Simulation summary

AuCu3-type ScPd<sub>3</sub>; GGA-PBEsol; electronic density of states near the Fermi level (within about 0.2 eV) 0.660 states/eV per atom; average Fermi velocity 3.672 10⁵ m/s; modulus of rigidity (Hill average) 71.55 GPa; Young's modulus (Voigt–Reuss–Hill average) 188.6 GPa; elastic tensor component C<sub>11</sub> 232.3 GPa; elastic tensor component C<sub>12</sub> 143.2 GPa
Bi<sub>2</sub>Te<sub>3</sub> [#166], -2.25% biaxial strain parallel to (0001); DFT-LDA; hole effective mass (harmonic mean over directions) 0.059 m0; energy relative to the unstrained structure 7.606 meV/atom; mean biaxial stress (tension positive) -1.679 GPa [expt.: unstrained Bi2Te3 (R-3m): hole mass 0.2 m_e (300 K)]
LiScFe<sub>2</sub>O<sub>4</sub> [#123], P = 2 GPa; GGA-PBE; electronic density of states near the Fermi level (within about 0.2 eV) 0.453 states/eV per atom; spin polarization around the Fermi energy -58.91 %; maximum local spin moment 2.542 μB
LaLuSe<sub>3</sub> [#11]; PBEsol+D3(BJ) (remark: doubtful: it relaxed to a cell whose proportions differ from the given one's by over 8%); V/N 26.3 Å3/atom
Ba2ZnTeO6 [Fm-3m]; GGA-PBEsol; modulus of rigidity (Hill average) 60.20 GPa; Young's modulus (Voigt–Reuss–Hill average) 156.5 GPa; elastic tensor component C<sub>11</sub> 175.4 GPa; elastic tensor component C<sub>12</sub> 108.0 GPa; elastic tensor component C<sub>44</sub> 88.68 GPa; ν (Hill average) 0.300
TiTa6 [R-3]; PET-OMat-S (machine-learned potential); modulus of rigidity (Hill average) 32.56 GPa; Young's modulus (Voigt–Reuss–Hill average) 91.99 GPa; elastic tensor component C<sub>11</sub> 221.9 GPa; elastic tensor component C<sub>12</sub> 152.3 GPa; elastic tensor component C<sub>13</sub> 150.4 GPa; elastic tensor component C<sub>33</sub> 232.7 GPa
PtPd<sub>2</sub>NiGe<sub>4</sub> [#6], under biaxial strain of +1% in the (001) plane, other dimensions fixed; GGA-PBE; electronic density of states near the Fermi level (within about 0.2 eV) 0.323 states/eV per atom; energy relative to the unstrained structure 2.848 meV/atom; mean biaxial stress (tension positive) 2.747 GPa
PbSe, two-dimensional crystal; GGA-PBEsol; VBM depth below vacuum 4.42 eV